ScMnMg3N4 in Cm; r2SCAN meta-GGA; formation energy per atom -1.03 eV/atom